Simulation summary

Within PET-OMat-S (machine-learned potential), Ga2Al4As2PSb3 [Pm] is found to have an aggregate compressional wave velocity VP of 4.887 km s⁻¹, a transverse elastic wave velocity in the polycrystal of 2.808 km s⁻¹ and a Debye temperature derived from elastic moduli of 312.4 K.

Cd3ZnLi4As4 [P-43m] was studied in PBE+D3(BJ)+U, where its aggregate compressional wave velocity VP equals 4.397 km s⁻¹, its transverse elastic wave velocity in the polycrystal equals 2.563 km s⁻¹ and its Debye temperature derived from elastic moduli equals 316.6 K.

Within DFT (PBEsol), InGaAlAs3 [Imm2] is found to have an aggregate compressional wave velocity VP of 4.769 km s⁻¹, a transverse elastic wave velocity in the polycrystal of 2.669 km s⁻¹ and a Debye temperature derived from elastic moduli of 304.5 K.

Y4P2Se3 [P-43m] was studied in PET-MAD-S 1.6 (machine-learned potential), where its aggregate compressional wave velocity VP equals 3.838 km s⁻¹, its transverse elastic wave velocity in the polycrystal equals 1.258 km s⁻¹ and its Debye temperature derived from elastic moduli equals 134.2 K.

Within PET-OMAD-S (machine-learned potential), Al3GaPSb2As [Pm] is found to have an aggregate compressional wave velocity VP of 4.987 km s⁻¹, a transverse elastic wave velocity in the polycrystal of 2.772 km s⁻¹ and a Debye temperature derived from elastic moduli of 314.4 K.

Within DFT (PBEsol), CuCo [P-3m1] is found to have an aggregate compressional wave velocity VP of 5.661 km s⁻¹, a transverse elastic wave velocity in the polycrystal of 2.915 km s⁻¹ and a Debye temperature derived from elastic moduli of 438.8 K.

Ga5AlP3N3 [Cm] was studied in SevenNet-l3i5 (machine-learned potential), where its aggregate compressional wave velocity VP equals 5.417 km s⁻¹, its transverse elastic wave velocity in the polycrystal equals 2.868 km s⁻¹ and its Debye temperature derived from elastic moduli equals 382.8 K.

Experimentally, HgTe (F-43m) has a longitudinal speed of sound of 2.76 km/s (298 K) and a Debye temperature of 144 K (sphalerite, 0 K). Within DFT-LDA, HgTe [F-43m] is found to have an aggregate compressional wave velocity VP of 2.865 km s⁻¹, a transverse elastic wave velocity in the polycrystal of 1.346 km s⁻¹ and a Debye temperature derived from elastic moduli of 139.3 K.

Ag4BrCl3 [P-43m] was studied in GFN1-xTB (tight binding), where its aggregate compressional wave velocity VP equals 3.248 km s⁻¹, its transverse elastic wave velocity in the polycrystal equals 1.099 km s⁻¹ and its Debye temperature derived from elastic moduli equals 121.7 K.

Within PET-MAD-S 1.6+D3(BJ) (machine-learned potential), Al3InP2AsSb [Pmm2] is found to have an aggregate compressional wave velocity VP of 5.363 km s⁻¹, a transverse elastic wave velocity in the polycrystal of 2.980 km s⁻¹ and a Debye temperature derived from elastic moduli of 342.0 K.

Within DFT (PBEsol), spinel MgY2S4 is found to have an aggregate compressional wave velocity VP of 5.473 km s⁻¹, a transverse elastic wave velocity in the polycrystal of 2.677 km s⁻¹ and a Debye temperature derived from elastic moduli of 310.0 K.

Sn2CdBeP4 [I-4] was studied in r2SCAN+D3(BJ), where its aggregate compressional wave velocity VP equals 5.363 km s⁻¹, its transverse elastic wave velocity in the polycrystal equals 3.036 km s⁻¹ and its Debye temperature derived from elastic moduli equals 357.7 K.